Rb2TeCl4Br2 [I4/mmm, tetragonal] by OFR2 -> electron effective mass m* 0.49 m_0
Ba2AgSbO6 [I4/m] by r²SCAN -> electron effective mass m* 2.30 m_0
CdAlPTe [R3m, rhombohedral] by LDA -> electron effective mass m* 0.08 m_0
ordered Sr0.5Ca0.5Se2 [P4/nbm, tetragonal] by TASK -> electron effective mass m* 0.49 m_0
ordered Ga0.2Al0.8P [I-4m2, tetragonal] by r²SCAN (remark: doubtful) -> electron effective mass m* 0.33 m_0
LiLuNiSn [F-43m, cubic] by HISS -> electron effective mass m* 0.44 m_0
titanium(IV) oxide(B) by PBEsol -> electron effective mass m* 2.00 m_0 [experimental value: TiO2 (anatase, I41/amd): electron mass = 1 m_e (approximate)]
SrMoS4 [I41/amd], +4.5% biaxial strain in the (001) plane by HSE06 -> electron effective mass m* 0.66 m_0
Cd2InTaO6 [R3, rhombohedral] by r2SCAN-L -> electron effective mass m* 0.31 m_0
Cs3Rb2CuBiSb [R3m, rhombohedral] by BEEF-vdW -> electron effective mass m* 0.16 m_0
CsCl-type burnt lime by revTPSS -> electron effective mass m* 0.59 m_0 [experimental value: CaO (phase not stated): electron mass = 0.68 m_e (700 to 800 K, polaron, Hall mobility)]
C6H4F8N2O6 [P-1, triclinic] by HISS (remark: doubtful) -> electron effective mass m* 7.51 m_0
MgCdZnHgTe4 [Pmm2, orthorhombic], +2% axial strain along [010] at fixed cross-section by PBEsol -> electron effective mass m* 0.06 m_0
NaLiZnS2 [P3m1, trigonal] by BLYP+D3 -> electron effective mass m* 0.21 m_0
C5H4Br2OS2 [C2/c, monoclinic] by GLLB-SC -> electron effective mass m* 2.45 m_0
Rb2NaNF6 [Fm-3m, cubic] by LDA -> electron effective mass m* 1.37 m_0
Ge6SnSe8 [R-3, rhombohedral], +3.6% shear, axes [1-100] and [0001] by LAK -> electron effective mass m* 0.63 m_0
Y2ScGaN4 [C2, monoclinic] by PBEsol -> electron effective mass m* 0.22 m_0
YAuO2 [P63/mmc, hexagonal], uniaxially strained by +1.5% along [11-20] by AM05 -> electron effective mass m* 0.44 m_0
Ag4Cd2SiGeS8 [Pm, monoclinic], biaxial ε∥ = +1%, (001) plane by r²SCAN -> electron effective mass m* 0.19 m_0
CaTlInPbCl6 [R3, rhombohedral], using the CaTlInPbBr6 cell parameters by HSE06 -> electron effective mass m* 0.72 m_0
V4Co5Sb5 [I-4], -1% biaxial strain in the (100) plane by WC (remark: doubtful) -> electron effective mass m* 1.01 m_0
wurtzite cuprous hydride, +2.4% equibiaxial strain in (0001), other strain components zero by TPSS -> electron effective mass m* 0.18 m_0
C2H9N4Te4P [Cc] by LDA -> electron effective mass m* 0.99 m_0